Calculated properties

At the r2SCAN + SOC level, holes in the valence band of RbPt2Se3 [R-3m, #166] (remark: The undoped crystal's own electrons and holes change the coefficient by 10 μV/K or more up to 10¹⁹ per cm³ at 900 K, and the second set's often at heavier doping and lower temperature too. Those values, of which some even have their sign reversed, hang on the gap, and on giving electrons and holes the same relaxation time. r2SCAN usually makes a gap too narrow. HSE06 gives these bands a gap of 1.53 eV) shows a thermopower at 900 K for a doping level of 1e+18 cm⁻³ of -71 μV/K, a thermopower at 900 K for a doping level of 1e+19 cm⁻³ of 533 μV/K, a thermopower at 900 K for a doping level of 1e+20 cm⁻³ of 364 μV/K and a thermopower at 900 K for a doping level of 1e+21 cm⁻³ of 174 μV/K.

According to HSE06 + SOC, holes in pyrite-type GeN2 [Pa-3] has a thermopower at 900 K for a doping level of 1e+18 cm⁻³ of 714 μV/K, a thermopower at 900 K for a doping level of 1e+19 cm⁻³ of 516 μV/K, a thermopower at 900 K for a doping level of 1e+20 cm⁻³ of 319 μV/K and a thermopower at 900 K for a doping level of 1e+21 cm⁻³ of 136 μV/K.

At the HSE06 + SOC level, holes in Ca2Si5N8 [Cc] shows a thermopower at 900 K for a doping level of 1e+18 cm⁻³ of 777 μV/K, a thermopower at 900 K for a doping level of 1e+19 cm⁻³ of 579 μV/K, a thermopower at 900 K for a doping level of 1e+20 cm⁻³ of 380 μV/K and a thermopower at 900 K for a doping level of 1e+21 cm⁻³ of 181 μV/K.

According to HSE06 + SOC, electrons in MgGeSb2 [I-42d] has a thermopower at 900 K for a doping level of 1e+18 cm⁻³ of -603 μV/K, a thermopower at 900 K for a doping level of 1e+19 cm⁻³ of -469 μV/K, a thermopower at 900 K for a doping level of 1e+20 cm⁻³ of -280 μV/K and a thermopower at 900 K for a doping level of 1e+21 cm⁻³ of -116 μV/K.

According to HSE06 + SOC, negative charge carriers (e⁻) in AgPSe3 [C2/m, #12] has a thermopower at 900 K for a doping level of 1e+18 cm⁻³ of -726 μV/K, a thermopower at 900 K for a doping level of 1e+19 cm⁻³ of -530 μV/K, a thermopower at 900 K for a doping level of 1e+20 cm⁻³ of -334 μV/K and a thermopower at 900 K for a doping level of 1e+21 cm⁻³ of -148 μV/K.

According to HSE06 + SOC, holes in the valence band of O3-NaScO2 has a thermopower at 900 K for a doping level of 1e+18 cm⁻³ of 856 μV/K, a thermopower at 900 K for a doping level of 1e+19 cm⁻³ of 657 μV/K, a thermopower at 900 K for a doping level of 1e+20 cm⁻³ of 460 μV/K and a thermopower at 900 K for a doping level of 1e+21 cm⁻³ of 265 μV/K.

According to HSE06 + SOC, negative charge carriers (e⁻) in Li2O2 [Pnma, #62] has a thermopower at 900 K for a doping level of 1e+18 cm⁻³ of -832 μV/K, a thermopower at 900 K for a doping level of 1e+19 cm⁻³ of -634 μV/K, a thermopower at 900 K for a doping level of 1e+20 cm⁻³ of -435 μV/K and a thermopower at 900 K for a doping level of 1e+21 cm⁻³ of -238 μV/K.

According to r2SCAN + SOC, negative charge carriers (e⁻) in Ba2DySbO6 [Fm-3m, #225] has a thermopower at 900 K for a doping level of 1e+18 cm⁻³ of -565 μV/K, a thermopower at 900 K for a doping level of 1e+19 cm⁻³ of -371 μV/K, a thermopower at 900 K for a doping level of 1e+20 cm⁻³ of -206 μV/K and a thermopower at 900 K for a doping level of 1e+21 cm⁻³ of -102 μV/K.